DFT results

Q: What does ωB97M-V//ωB97X-D3(BJ) give for the gas-phase dissociation SiH(OMe)3⁺ → SiH(OMe)2⁺ + OCH3 (remark: not checked against measurements)?
A: The dissociation energy at 0 K is 1.70 eV.

Q: What does ωB97M-V//ωB97X-D3(BJ) give for the gas-phase reaction TiHCl⁻ → TiH + Cl⁻ (remark: not checked against measurements; a ground state's spin is unsure)?
A: The dissociation energy at 0 K is 2.23 eV.